DFT results

Compound	Space group	Theory	Volume [Å³ per atom]
AgScSO5	C2/c	MACE-MPA-0 (machine-learned potential)	14
SrAlO3	Pm-3m	HSE	11